{"compound": "ordered Si0.5Sn0.5", "space_group": "Pmm2", "system": "carbon atom occupying a tin lattice site (CSn) (site 4 of 6), 4.17% C", "method": "HISS", "computed widest gap near the Fermi level [eV]": 0.515, "computed gap between filled and empty levels [eV]": 0.515}
{"compound": "Sb2AsS2", "space_group": "C2/m", "method": "r2SCAN+rVV10", "computed widest gap near the Fermi level [eV]": 0.355, "computed gap between filled and empty levels [eV]": 0.355}